Relaxed structures from a DFT study of these cases:
- an O vacancy with added 2 H near the interface of Al2O3 on Ga-terminated GaAs(001)
- an O vacancy near the interface of Al2O3 on Ga-terminated GaAs(001)

They can include metastable forms and reference structures, such as a clean host or a free molecule. Learned potentials proposed many of the starting structures, and made any amorphous part.

A periodic cell (Al56As48Ga56H4O94), relaxed in r2SCAN:
258
Lattice="11.3358 0 0 0 11.3358 0 -0.0466 0.1965 31.2178" pbc="T T T"
O 1.767 4.113 0.249
Ga 8.66 8.71 0.183
Ga 2.578 8.823 0.238
Ga 8.162 2.755 0.278
Ga 0.131 11.253 0.333
Ga 5.79 5.505 0.352
Ga 5.264 0.475 0.49
Ga 2.875 2.908 0.982
As 9.832 4.282 1.387
As 1.281 7.14 1.476
As 7.082 7.252 1.498
As 4.121 10.041 1.701
As 9.913 10.042 1.756
As 1.362 1.324 1.912
As 6.98 1.436 1.874
As 4.387 4.418 1.978
Ga 8.482 5.716 2.928
Ga 11.239 2.943 2.994
Ga 2.711 5.818 3.046
Ga 5.628 8.585 3.007
Ga 11.319 8.508 3.06
Ga 8.465 0.021 3.205
Ga 5.724 2.932 3.342
Ga 2.804 11.324 3.296
As 1.36 4.307 4.449
As 9.885 7.085 4.45
As 9.88 1.524 4.505
As 4.198 7.187 4.458
As 7.03 9.918 4.532
As 4.235 1.464 4.617
As 7.169 4.392 4.571
As 1.357 9.886 4.584
Ga 11.291 0.052 5.913
Ga 2.77 2.898 5.941
Ga 11.307 5.698 5.906
Ga 5.627 5.757 5.895
Ga 8.477 8.489 5.912
Ga 8.513 2.904 5.974
Ga 2.823 8.525 5.97
Ga 5.659 11.362 5.986
As 4.238 4.306 7.316
As 1.411 7.085 7.346
As 9.896 9.938 7.314
As 1.383 1.436 7.351
As 7.093 1.46 7.355
As 9.934 4.286 7.373
As 7.054 7.109 7.359
As 4.239 9.933 7.373
Ga 5.646 2.87 8.746
Ga 0.001 8.528 8.738
Ga 11.315 2.843 8.785
Ga 2.839 5.687 8.773
Ga 8.484 5.676 8.765
Ga 5.658 8.528 8.793
Ga 2.81 11.335 8.767
Ga 8.506 11.354 8.753
As 4.26 1.403 10.138
As 9.928 7.098 10.138
As 9.913 1.404 10.203
As 1.43 4.242 10.154
As 7.079 4.251 10.188
As 4.241 7.111 10.207
As 1.413 9.906 10.203
As 7.108 9.938 10.168
Ga 2.813 2.772 11.536
Ga 0.027 5.684 11.542
Ga 8.466 2.795 11.62
Ga 5.693 5.704 11.6
Ga 8.539 8.515 11.563
Ga 0.006 11.326 11.629
Ga 5.687 11.34 11.577
Ga 2.814 8.484 11.675
As 4.226 4.208 12.865
As 9.964 4.234 12.915
As 1.455 1.377 13.029
As 7.147 7.139 12.995
As 4.296 9.944 13.013
As 9.949 9.871 13.038
As 7.061 1.364 13.08
As 1.375 7.03 13.07
Ga 8.649 5.711 14.314
Ga 0.021 2.85 14.368
Ga 5.554 2.857 14.359
Ga 2.814 5.477 14.361
Ga 5.716 8.544 14.442
Ga 0.002 8.492 14.548
Ga 8.509 11.215 14.469
Ga 2.9 11.311 14.489
As 7.108 4.31 15.539
As 4.316 6.922 15.578
As 9.987 1.36 15.76
As 4.158 1.569 15.935
As 1.373 4.175 15.897
As 1.658 9.739 15.902
As 9.965 6.955 15.97
As 7.121 9.867 16.04
Ga 8.331 2.755 16.83
Ga 5.753 5.654 17.022
Ga 0.337 11.431 16.995
Ga 5.834 0.322 17.143
Ga 2.845 7.748 17.298
Ga 0.664 6.106 17.387
Ga 8.155 7.945 17.35
Ga 2.407 2.64 17.542
O 7.029 1.707 17.834
H 4.987 4.634 17.97
O 6.626 7.057 17.982
O 1.362 1.176 18.223
H 0.253 7.824 18.167
O 8.739 3.654 18.376
O 4.239 8.339 18.514
O 11.034 10.564 18.516
O 4.718 11.19 18.598
O 0.056 5.037 18.883
Al 10.753 8.907 18.931
O 2.774 3.81 19.002
O 9.107 8.223 18.987
Al 7.527 2.434 19.434
Al 5.728 7.657 19.549
Al 10.004 3.897 19.622
Al 3.899 9.744 19.605
O 2.153 9.935 19.582
Al 1.053 11.305 19.663
Al 5.194 0.766 19.992
O 6.386 3.785 20.013
Al 4.377 4.081 19.961
H 1.935 8.15 20.012
Al 1.321 4.53 20.098
O 4.798 5.951 20.141
O 6.891 0.799 20.276
O 9.073 2.371 20.318
O 6.192 9.378 20.297
O 0.247 3.108 20.435
O 1.855 7.217 20.363
O 7.197 6.904 20.476
O 4.335 2.228 20.61
Al 8.685 7.771 20.694
O 11.089 8.715 20.678
O 9.033 4.946 20.805
Al 7.211 5.179 20.79
O 10.842 11.358 20.874
Al 3.446 6.694 21.041
O 4.105 8.357 20.988
O 1.832 0.92 21.086
O 4.303 10.983 21.102
O 2.849 4.832 21.201
Al 7.282 10.564 21.179
Al 9.683 1.23 21.39
O 8.626 9.388 21.361
O 0.299 5.419 21.525
Al 0.39 7.207 21.455
Al 3.435 1.121 21.723
Al 10.267 9.927 21.734
Al 0.851 2.181 21.782
O 9.793 7.131 22.087
O 8.515 0.317 22.231
Al 5.007 9.339 22.176
Al 9.973 5.282 22.354
O 6.706 5.208 22.504
O 10.705 1.873 22.701
O 6.405 10.394 22.828
O 2.041 2.901 22.867
O 3.465 6.643 22.888
Al 2.837 4.599 23.016
O 6.009 7.923 23.008
O 0.94 7.741 23.062
O 6.623 2.146 23.247
O 8.983 3.887 23.292
Al 5.348 6.238 23.289
O 3.943 0.884 23.39
O 10.675 9.768 23.433
Al 7.196 3.819 23.496
O 4.515 4.46 23.543
O 3.624 9.455 23.47
Al 7.607 0.404 23.758
Al 2.554 7.988 23.805
Al 10.562 7.617 23.891
O 10.627 5.814 24.004
Al 9.793 2.518 24.06
Al 7.093 8.923 24.054
Al 5.275 1.647 24.244
O 1.464 0.756 24.284
Al 3.032 10.941 24.401
Al 0.35 10.747 24.517
Al 1.5 2.666 24.645
O 1.961 4.553 24.604
O 8.189 10.243 24.575
O 8.758 7.855 24.677
O 8.704 1.442 24.858
O 11.114 3.135 25.013
O 5.247 6.327 25.038
O 1.731 9.725 25.004
O 6.739 4.233 25.137
O 6.365 0.555 25.205
Al 4.92 4.5 25.335
O 4.573 2.695 25.444
Al 10.856 4.859 25.429
O 2.3 7.246 25.488
Al 9.448 9.444 25.499
O 10.979 8.184 25.616
O 6.056 8.998 25.585
O 10.581 10.827 25.866
O 3.943 11.432 25.883
Al 2.217 5.534 26.075
Al 1.292 8.512 26.249
O 9.351 5.175 26.328
Al 5.809 7.372 26.305
Al 5.607 10.565 26.349
Al 7.748 1.194 26.433
O 1.988 2.355 26.391
Al 8.926 7.147 26.517
Al 3.659 1.761 26.579
O 3.744 4.907 26.638
Al 7.547 4.612 26.689
O 0.588 5.305 26.78
O 7.295 6.543 26.772
O 7.896 2.831 27.042
O 8.841 8.954 27.096
O 6.651 0.182 27.601
O 4.6 7.267 27.577
Al 10.508 11.127 27.593
O 9.039 0.721 27.814
Al 0.835 2.334 27.798
O 6.042 4.563 27.815
O 2.061 9.056 27.761
O 4.785 9.879 27.816
O 0.677 0.59 28.045
O 10.649 3.196 28.004
O 9.885 6.949 28.021
Al 10.367 5.214 28.129
O 4.327 1.702 28.186
Al 4.503 5.573 28.265
Al 8.985 2.697 28.44
Al 3.723 8.567 28.38
O 10.984 9.728 28.526
O 8.621 4.547 28.78
Al 9.625 8.584 28.782
Al 4.812 11.341 28.762
Al 1.407 10.382 28.934
O 1.853 2.875 29.127
O 2.992 5.442 29.07
Al 7.675 11.479 29.22
Al 6.939 4.878 29.31
O 3.007 11.325 29.291
Al 3.13 1.751 29.527
O 0.086 5.376 29.598
O 8.407 9.862 29.722
Al 1.707 4.616 29.795
O 5.658 6.043 29.753
O 8.263 1.873 29.881
O 3.516 8.509 30.059
O 5.994 11.466 30.071
H 10.76 0.954 30.421
O 9.782 7.75 30.485
O 1.173 10.144 30.712
O 6.896 4.231 30.94
O 3.955 1.988 31.041
Ga 10.851 6.284 31.159

A periodic cell (Al56As48Ga56H4O94, charge +2), relaxed in r2SCAN:
258
Lattice="11.3358 0 0 0 11.3358 0 -0.0466 0.1965 31.2178" pbc="T T T"
Ga 8.639 8.686 0.197
Ga 8.149 2.722 0.29
O 1.76 4.108 0.284
Ga 2.559 8.808 0.268
Ga 0.105 11.234 0.34
Ga 5.763 5.473 0.373
Ga 5.257 0.451 0.511
Ga 2.856 2.889 1.012
As 9.803 4.263 1.402
As 1.257 7.126 1.497
As 7.048 7.234 1.502
As 4.096 10.031 1.721
As 9.883 10.028 1.766
As 1.326 1.308 1.918
As 6.962 1.418 1.892
As 4.361 4.404 2.005
Ga 8.442 5.698 2.926
Ga 11.204 2.925 2.997
Ga 5.593 8.566 3.009
Ga 2.675 5.802 3.056
Ga 11.283 8.494 3.066
Ga 8.435 11.335 3.215
Ga 2.768 11.313 3.3
Ga 5.698 2.913 3.35
As 9.839 7.071 4.448
As 9.842 1.51 4.512
As 1.313 4.294 4.455
As 4.155 7.179 4.465
As 6.987 9.904 4.536
As 4.194 1.454 4.62
As 7.132 4.382 4.578
As 1.317 9.877 4.585
Ga 11.248 0.037 5.903
Ga 2.722 2.888 5.929
Ga 5.578 5.743 5.883
Ga 11.249 5.681 5.896
Ga 8.427 8.472 5.898
Ga 8.47 2.892 5.969
Ga 2.776 8.518 5.965
Ga 5.612 11.349 5.977
As 1.331 1.429 7.343
As 7.039 1.454 7.349
As 4.182 4.299 7.308
As 1.345 7.08 7.33
As 6.997 7.1 7.35
As 9.843 9.923 7.3
As 9.874 4.277 7.381
As 4.186 9.932 7.375
Ga 5.583 2.861 8.722
Ga 2.771 5.687 8.733
Ga 11.26 8.504 8.716
Ga 8.458 11.345 8.719
Ga 11.26 2.827 8.767
Ga 8.405 5.664 8.751
Ga 5.605 8.521 8.77
Ga 2.753 11.34 8.752
As 4.198 1.411 10.138
As 1.371 4.245 10.128
As 9.846 7.076 10.138
As 7.063 9.934 10.143
As 9.847 1.393 10.191
As 6.986 4.252 10.187
As 4.165 7.111 10.178
As 1.333 9.9 10.167
Ga 2.759 2.809 11.51
Ga 11.267 5.633 11.507
Ga 8.459 8.503 11.543
Ga 5.65 11.34 11.526
Ga 8.387 2.792 11.574
Ga 5.57 5.698 11.578
Ga 2.739 8.499 11.607
Ga 11.271 11.301 11.592
As 4.117 4.237 12.933
As 9.886 4.183 12.918
As 4.226 9.956 12.944
As 1.387 1.395 12.963
As 1.292 7.02 12.999
As 7.016 7.142 12.968
As 9.876 9.852 13.033
As 6.987 1.383 13.053
Ga 8.512 5.69 14.214
Ga 2.934 0.119 14.36
Ga 11.238 2.717 14.356
Ga 5.519 2.887 14.362
Ga 2.62 5.511 14.375
Ga 5.546 8.523 14.398
Ga 8.417 11.224 14.409
Ga -0.015 8.463 14.472
As 7.102 4.288 15.57
As 4.167 6.866 15.648
As 1.684 9.86 15.678
As 9.929 1.204 15.821
As 1.177 4.104 15.899
As 9.779 6.996 15.861
As 6.927 9.967 15.93
As 4.096 1.662 15.963
Ga 8.445 2.794 16.866
Ga 5.703 5.598 17.028
Ga 0.32 11.242 17.049
Ga 7.959 8.078 17.076
Ga 3.041 8.344 17.117
Ga 5.816 0.471 17.18
Ga 10.794 5.214 17.219
Ga 2.288 2.679 17.58
O 7.099 1.878 17.904
O 9.474 3.968 17.942
O 6.538 7.107 17.859
H 1.649 7.829 17.948
H 5.001 4.551 18.003
O 1.276 1.146 18.212
O 4.296 8.615 18.477
O 0.083 10.08 18.501
H 9.744 9.081 18.586
O 4.729 11.34 18.648
O 8.976 8.471 18.673
O 2.689 3.925 18.965
O -0.003 5.295 18.997
Al 1.113 8.714 19.345
Al 5.609 7.632 19.421
Al 7.371 2.41 19.593
Al 10.089 3.982 19.658
Al 4.012 9.904 19.707
O 2.247 10.03 19.688
Al 1.035 11.393 19.669
Al 4.243 4.221 19.949
O 9.077 2.423 20.046
O 6.497 3.907 20.019
O 4.659 6.083 19.953
O 6.581 9.41 20.003
Al 5.075 0.936 20.066
Al 1.333 4.751 20.106
Al 8.052 8.39 20.186
O 6.775 0.91 20.325
O 0.305 3.199 20.318
O 7.144 6.928 20.329
O 1.837 7.185 20.331
O 4.276 2.401 20.654
O 11.265 8.663 20.658
O 10.788 11.403 20.652
Al 7.341 5.267 20.839
O 9.104 4.935 20.861
O 4.373 8.478 20.947
Al 3.431 6.84 21.021
O 1.809 0.98 21.056
O 4.262 11.117 21.117
Al 9.694 1.306 21.24
O 2.925 4.875 21.218
Al 7.329 10.727 21.185
O 8.725 9.539 21.271
O 0.375 5.36 21.624
Al 0.404 7.176 21.555
Al 10.411 9.889 21.587
Al 0.868 2.306 21.695
Al 3.354 1.301 21.846
O 8.488 0.507 22.154
O 10.008 7.145 22.312
Al 10.027 5.314 22.441
Al 5.064 9.334 22.413
O 10.705 1.982 22.547
O 6.746 5.283 22.516
O 6.392 10.517 22.701
O 2.175 2.824 22.792
O 3.593 6.776 22.845
Al 2.896 4.546 23.005
O 1.052 7.714 23.137
O 6.122 7.957 23.071
O 6.62 2.208 23.272
O 8.989 3.9 23.328
Al 5.379 6.265 23.326
O 10.85 9.998 23.255
O 3.985 0.888 23.438
Al 7.204 3.862 23.525
O 4.557 4.521 23.562
O 3.688 9.461 23.563
Al 7.664 0.321 23.738
Al 2.623 7.986 23.882
Al 9.802 2.477 23.997
Al 10.698 7.455 23.963
O 10.742 5.685 24.122
Al 7.272 8.677 24.237
O 1.525 0.781 24.313
Al 5.343 1.615 24.289
O 8.293 10.108 24.442
Al 0.4 10.77 24.508
Al 3.074 10.973 24.471
O 2.029 4.476 24.58
Al 1.548 2.629 24.673
O 8.757 1.365 24.822
O 8.778 7.722 24.804
O 11.136 3.034 24.992
O 1.789 9.753 25.049
O 5.272 6.367 25.072
O 6.446 0.474 25.183
O 6.764 4.286 25.163
Al 4.954 4.509 25.366
O 4.645 2.693 25.47
Al 10.831 4.72 25.531
O 2.323 7.222 25.531
Al 9.52 9.39 25.536
O 11.04 8.226 25.578
O 6.15 8.955 25.665
O 10.61 10.804 25.858
O 4.019 11.45 25.924
Al 2.218 5.486 26.075
Al 1.34 8.529 26.276
Al 7.805 1.155 26.427
O 2.034 2.358 26.422
O 9.343 5.135 26.395
Al 5.814 7.347 26.402
Al 5.66 10.537 26.396
Al 3.716 1.786 26.622
O 3.756 4.895 26.642
Al 8.905 7.093 26.602
Al 7.547 4.57 26.747
O 0.617 5.211 26.803
O 7.282 6.507 26.886
O 7.915 2.793 27.024
O 8.869 8.928 27.116
O 4.582 7.239 27.628
Al 10.541 11.118 27.589
O 6.698 11.494 27.6
O 9.077 0.713 27.807
Al 0.855 2.325 27.818
O 6.022 4.502 27.84
O 2.081 9.049 27.796
O 4.803 9.853 27.845
O 0.705 0.577 28.044
O 10.651 3.173 28.011
O 9.922 6.928 28.051
O 4.344 1.686 28.237
Al 10.349 5.176 28.189
Al 4.485 5.535 28.298
Al 8.989 2.648 28.444
Al 3.729 8.549 28.43
O 11.001 9.716 28.528
O 8.598 4.501 28.797
Al 9.647 8.575 28.817
Al 4.786 11.31 28.803
Al 1.412 10.373 28.96
O 2.965 5.412 29.076
O 1.849 2.852 29.166
Al 7.669 11.452 29.241
Al 6.913 4.828 29.339
O 3.005 11.308 29.324
Al 3.13 1.737 29.566
O 0.066 5.339 29.64
O 8.414 9.841 29.731
Al 1.692 4.594 29.829
O 5.632 5.995 29.773
O 8.253 1.838 29.885
O 3.522 8.498 30.105
O 5.989 11.435 30.087
H 10.743 0.922 30.412
O 9.779 7.734 30.508
O 1.16 10.128 30.732
O 6.874 4.196 30.969
O 3.948 1.97 31.08
Ga 10.838 6.264 31.195

A periodic cell (Al56As48Ga56H4O94, charge +2), relaxed in r2SCAN:
258
Lattice="11.3358 0 0 0 11.3358 0 -0.0466 0.1965 31.2178" pbc="T T T"
Ga 8.64 8.686 0.196
Ga 8.152 2.72 0.287
O 1.769 4.115 0.283
Ga 2.559 8.809 0.268
Ga 0.105 11.234 0.338
Ga 5.765 5.469 0.373
Ga 5.26 0.45 0.512
Ga 2.857 2.89 1.013
As 9.802 4.263 1.402
As 1.256 7.128 1.497
As 7.046 7.234 1.499
As 4.095 10.032 1.721
As 9.882 10.03 1.764
As 1.325 1.311 1.916
As 6.963 1.419 1.891
As 4.362 4.405 2.007
Ga 8.44 5.698 2.926
Ga 11.202 2.925 2.998
Ga 5.591 8.566 3.009
Ga 2.673 5.803 3.057
Ga 11.281 8.495 3.066
Ga 8.433 11.335 3.215
Ga 2.765 11.314 3.299
Ga 5.697 2.913 3.352
As 9.835 7.072 4.448
As 9.838 1.511 4.513
As 1.31 4.295 4.455
As 4.152 7.18 4.466
As 6.983 9.905 4.535
As 4.19 1.455 4.62
As 7.129 4.383 4.579
As 1.314 9.879 4.585
Ga 11.243 0.038 5.905
Ga 2.718 2.888 5.93
Ga 5.573 5.745 5.884
Ga 11.244 5.682 5.897
Ga 8.422 8.473 5.898
Ga 8.466 2.893 5.97
Ga 2.771 8.52 5.966
Ga 5.607 11.349 5.978
As 1.324 1.431 7.344
As 7.033 1.455 7.35
As 4.175 4.301 7.308
As 1.339 7.081 7.33
As 9.836 9.924 7.301
As 9.869 4.279 7.382
As 6.991 7.103 7.351
As 4.179 9.934 7.376
Ga 5.576 2.863 8.722
Ga 2.764 5.688 8.735
Ga 11.252 8.505 8.716
Ga 8.449 11.345 8.721
Ga 11.253 2.829 8.769
Ga 8.397 5.666 8.752
Ga 5.598 8.523 8.772
Ga 2.744 11.341 8.753
As 4.189 1.414 10.137
As 1.363 4.248 10.131
As 9.836 7.079 10.139
As 7.054 9.937 10.147
As 9.837 1.393 10.192
As 6.977 4.255 10.187
As 4.156 7.112 10.178
As 1.322 9.901 10.168
Ga 2.75 2.811 11.511
Ga 11.257 5.638 11.509
Ga 8.449 8.503 11.547
Ga 5.637 11.344 11.528
Ga 8.377 2.793 11.574
Ga 5.563 5.702 11.581
Ga 2.729 8.5 11.607
Ga 11.258 11.299 11.595
As 4.106 4.24 12.934
As 9.871 4.187 12.916
As 4.216 9.956 12.944
As 1.376 1.394 12.964
As 1.28 7.027 13.001
As 7.006 7.144 12.972
As 9.864 9.853 13.04
As 6.973 1.389 13.054
Ga 8.507 5.697 14.221
Ga 11.227 2.725 14.349
Ga 2.924 0.118 14.36
Ga 5.509 2.896 14.367
Ga 2.607 5.513 14.373
Ga 5.543 8.531 14.403
Ga 8.382 11.21 14.408
Ga 11.297 8.449 14.485
As 7.087 4.298 15.576
As 4.158 6.866 15.64
As 1.674 9.861 15.686
As 9.894 1.218 15.806
As 1.159 4.107 15.902
As 9.758 7.003 15.863
As 6.918 9.954 15.937
As 4.088 1.656 15.968
Ga 8.423 2.809 16.879
Ga 5.701 5.622 17.038
Ga 0.3 11.287 16.996
Ga 3.042 8.34 17.112
Ga 5.811 0.458 17.181
Ga 10.78 5.235 17.22
Ga 8.011 8.127 17.164
Ga 2.295 2.689 17.566
O 6.506 7.132 17.847
O 7.085 1.883 17.915
O 9.47 3.976 17.945
H 1.649 7.802 17.942
H 4.994 4.566 18.012
O 1.231 1.111 18.226
O 11.306 9.916 18.375
O 4.258 8.615 18.5
H 10.363 9.575 18.468
O 8.994 8.585 18.627
O 4.702 11.343 18.646
O 2.693 3.919 18.965
O 0.002 5.297 18.997
Al 5.627 7.651 19.417
Al 1.122 8.64 19.353
Al 7.361 2.41 19.607
O 2.174 10.049 19.612
Al 1.074 0.134 19.735
Al 10.087 3.987 19.657
Al 3.971 9.913 19.71
Al 4.264 4.233 19.944
O 9.075 2.421 20.043
O 6.496 3.919 20.026
O 4.672 6.101 19.969
O 6.542 9.405 20.004
Al 5.061 0.935 20.064
Al 1.34 4.755 20.1
Al 8.084 8.417 20.076
O 6.761 0.905 20.329
O 0.308 3.199 20.314
O 7.159 6.952 20.32
O 1.838 7.169 20.335
O 10.787 11.376 20.583
O 4.28 2.412 20.657
O 11.28 8.659 20.659
Al 7.346 5.295 20.831
O 9.107 4.937 20.863
Al 3.438 6.843 21.029
O 4.314 8.505 20.973
O 1.807 1.016 21.099
O 4.21 11.135 21.107
Al 9.704 1.29 21.217
O 2.932 4.879 21.213
Al 7.319 10.703 21.171
O 8.706 9.516 21.263
O 0.381 5.351 21.631
Al 0.401 7.171 21.57
Al 10.389 9.871 21.569
Al 0.87 2.358 21.723
Al 3.365 1.338 21.867
O 8.498 0.489 22.133
O 10.021 7.142 22.325
Al 10.026 5.31 22.443
Al 5.062 9.329 22.42
O 10.707 1.964 22.533
O 6.759 5.29 22.515
O 6.382 10.523 22.693
O 2.192 2.848 22.805
O 3.584 6.756 22.859
Al 2.909 4.585 23.013
O 1.057 7.713 23.146
O 6.114 7.954 23.073
O 10.87 10.039 23.218
O 6.632 2.206 23.269
O 8.999 3.894 23.324
Al 5.39 6.259 23.33
O 3.997 0.894 23.447
Al 7.212 3.863 23.518
O 4.572 4.517 23.565
O 3.695 9.461 23.581
Al 7.672 0.313 23.721
Al 2.626 7.989 23.893
Al 9.81 2.469 23.988
Al 10.703 7.438 23.976
O 10.747 5.672 24.126
Al 7.278 8.666 24.231
O 1.538 0.793 24.317
Al 5.359 1.617 24.294
O 8.302 10.097 24.423
Al 0.405 10.783 24.494
Al 3.08 10.978 24.478
O 2.038 4.491 24.588
Al 1.566 2.641 24.681
O 8.766 1.355 24.811
O 8.781 7.713 24.807
O 11.146 3.029 24.981
O 1.786 9.761 25.048
O 5.28 6.367 25.076
O 6.459 0.467 25.179
O 6.776 4.288 25.159
Al 4.966 4.509 25.37
O 4.661 2.693 25.477
Al 10.837 4.71 25.536
O 2.324 7.229 25.542
Al 9.521 9.388 25.534
O 11.042 8.23 25.575
O 6.161 8.953 25.665
O 10.613 10.803 25.847
O 4.028 11.452 25.93
Al 2.224 5.492 26.088
Al 1.339 8.54 26.278
Al 7.815 1.151 26.419
O 2.047 2.366 26.428
O 9.349 5.133 26.397
Al 5.821 7.348 26.405
Al 5.669 10.535 26.396
Al 3.728 1.789 26.627
O 3.764 4.896 26.643
Al 8.907 7.092 26.604
Al 7.554 4.567 26.747
O 0.62 5.207 26.807
O 7.287 6.504 26.892
O 7.923 2.79 27.016
O 8.871 8.928 27.114
O 4.588 7.24 27.629
Al 10.548 11.118 27.58
O 6.706 11.494 27.597
O 9.086 0.713 27.8
Al 0.862 2.326 27.82
O 6.026 4.498 27.835
O 2.087 9.054 27.796
O 4.81 9.852 27.846
O 0.711 0.577 28.038
O 10.656 3.171 28.007
O 9.927 6.93 28.05
O 4.351 1.687 28.243
Al 10.352 5.176 28.189
Al 4.487 5.535 28.297
Al 8.994 2.644 28.439
Al 3.734 8.549 28.43
O 11.006 9.716 28.52
O 8.599 4.497 28.793
Al 9.651 8.577 28.816
Al 4.788 11.309 28.804
Al 1.416 10.375 28.96
O 2.958 5.419 29.062
O 1.853 2.853 29.169
Al 7.672 11.451 29.239
Al 6.914 4.823 29.336
O 3.008 11.309 29.325
Al 3.134 1.738 29.569
O 0.065 5.337 29.642
O 8.418 9.84 29.728
Al 1.694 4.597 29.827
O 5.629 5.986 29.771
O 8.256 1.836 29.88
O 3.525 8.499 30.105
O 5.993 11.433 30.087
H 10.745 0.921 30.407
O 9.781 7.735 30.506
O 1.16 10.128 30.729
O 6.877 4.193 30.967
O 3.951 1.97 31.083
Ga 10.838 6.264 31.196
